DFT results

amorphous HfO2 surface with an OH density of 6.7 nm⁻², reaction O-[C8H11O2Si]* + HfCp(NMe2)3 → O-Hf(C5H5)(NMe2)2* + [C8H11O2Si]NMe2* (HfCp(NMe2)3 = (cyclopentadienyl)tris(dimethylamido)hafnium) at a full inhibitor layer of trimethoxy(phenyl)silane (bound by SiPh(OMe)3 + H* → SiC8H11O2* + CH4O; 2.5 per nm²), less one molecule per cell,, A = 1.19 nm², P = 10 Pa; transition-state theory on HSE06-D3(BJ)//r²SCAN+rVV10 (remark: not checked against measurements; an unconfirmed saddle; one patch of a glass that a learned potential made; other bonds change too; the reference layer relaxed to a lower form; with estimated vibrations); common logarithm of the forward reaction rate coefficient (per second, from the adsorbed state) at 250 °C -11.6
bare TiN(100), reaction Ru(tmm)(CO)3 → Ru(tmm)(CO)2* + CO* (Ru(tmm)(CO)3 = tricarbonyl(trimethylenemethane)ruthenium) at a full inhibitor layer of imidazole (bound by imidazole → C3H3N2* + ½ H2; 3.9 per nm²), 1.78 nm² cell; rev-vdW-DF2//r²SCAN+rVV10 (remark: not checked against measurements; other bonds change too; the inhibitors move aside, over an unknown barrier); ΔE_rxn (separated reactants → adsorbed products) 1.22 eV